First-principles data

Crystal & Symmetry & Case & Functional & Remark & Result \\
\hline
TaPt & P4/mmm & - & EAM (force field) & doubtful: it relaxed to a cell whose proportions differ from the given one's by over 8% & V/N 16.6 Å³/atom \\
intermetallic Ag₄Cu(001) surface & Cmcm & 8.0 Å film & hybrid DFT (HSE06) & - & WF 3.95 eV \\